Computed values

[harmonic transition-state theory on RPBE//rev-vdW-DF2] dissociation of adsorbed CH₃C(CH)O into CH₃C(C)O* and H* on Al-terminated RuAl(100) (remark: a much lower path may exist): log10 of the forward rate constant in s⁻¹ (200 °C) = -5.2, log10 of the forward rate constant in s⁻¹ (300 °C) = -2.1, log10 of the forward rate constant in s⁻¹ (400 °C) = 0.1, log10 of the backward rate constant in s⁻¹ (300 °C, per site at unit coverages) = 1.3
[harmonic transition-state theory on r2SCAN+rVV10//rev-vdW-DF2] elementary step cyclo[CCHCHCHCHCH]* + O* -> cyclo[CCCHCHCHCH]* + OH* on the Ru(10-15) surface (remark: the same calculation in rev-vdW-DF2 missed its lab check on barriers): log10 of the forward rate constant in s⁻¹ (200 °C, per site at unit coverages) = -5.9, log10 of the forward rate constant in s⁻¹ (300 °C, per site at unit coverages) = -2.6, log10 of the forward rate constant in s⁻¹ (400 °C, per site at unit coverages) = -0.2, log10 of the backward rate constant in s⁻¹ (300 °C, per site at unit coverages) = 2.1
[harmonic transition-state theory on optB88-vdW//rev-vdW-DF2] surface reaction RhCl(CO)₂(ads) + AlH₂(ads) → Rh(CO)₂(ads) + AlH₂Cl(ads) on Rh(111) (remark: the same calculation in rev-vdW-DF2 missed its lab check on barriers; a bond is so stretched that an adsorbate may be little more than its pieces; the barrier may be far too high, as the path may not begin at the reactant's lowest pose; only an estimate, as no saddle converged; further bonds break past the saddle): log10 of the forward rate constant in s⁻¹ (200 °C, per site at unit coverages) = 6.9, log10 of the forward rate constant in s⁻¹ (300 °C, per site at unit coverages) = 7.9, log10 of the forward rate constant in s⁻¹ (400 °C, per site at unit coverages) = 8.6, log10 of the backward rate constant in s⁻¹ (300 °C, per site at unit coverages) = 1.2
[harmonic transition-state theory on r2SCAN+rVV10//rev-vdW-DF2] AlH₃(N(CH₃)₃)* → AlH₃* + N(CH₃)₃* on the Al-terminated Al₃Ti(110) surface (remark: the same calculation in rev-vdW-DF2 missed its lab check on barriers): log10 of the forward rate constant in s⁻¹ (200 °C) = 6.1, log10 of the forward rate constant in s⁻¹ (300 °C) = 7.3, log10 of the forward rate constant in s⁻¹ (400 °C) = 8.2, log10 of the backward rate constant in s⁻¹ (300 °C, per site at unit coverages) = 6.2, log10 of the reaction probability per collision from the gas (300 °C) = 0.0